HSE06+BSE predicts that LaO4Ta (#13) (remark: doubtful) has a binding energy of the first direct exciton of 0.909 eV and a refractive index n at 589 nm with electron-hole interaction of 2.165.